RbBaBr3(100) (Pmmn), film 4.9 angstroms in thickness / DFT-PBEsol / ionization potential: 6.33 eV
CuGa5 (I4/mcm), Ni substituting for Cu (NiCu), 1 of 4 replaced / DFT (r2SCAN) / density of states within about 0.4 eV of the Fermi level: 0.257 states/eV per atom
gallium(II) sulfide (GaS) (C2/m), neutral Ga vacancy (VGa) (site 1 of 3), 36-atom host supercell, S-rich regime / PBEsol+D3 (remark: doubtful: it includes the strain energy of another functional's geometry) / defect formation energy: 2.08 eV
Y3RhAl3Sn2(10-10) (P-62m), film 6.2 angstroms in thickness / hybrid DFT (HSE06) / density of states within about 0.2 eV of the Fermi level: 0.537 states/eV per atom
CaZnAsCl (R-3m) / rVV10 / volume: 23.7 Å³ per atom
InGaWO6(100) (P-421m), film 4.7 angstroms in thickness / hybrid DFT (HSE06) / calculated band gap: 3.81 eV
V2O5 (P21/c), N substituting for O (site 3 of 3), 5% N / rVV10 / calculated widest gap near the Fermi level: 0.873 eV / calculated gap between filled and empty levels: 0.826 eV [experiment: undoped V2O5 (Pmmn): band gap = 2.3 eV]
MoRu2Al(110) (P4/mmm), film 8.4 angstroms in thickness / DFT-PBEsol / density of states within about 0.2 eV of the Fermi level: 0.781 states/eV per atom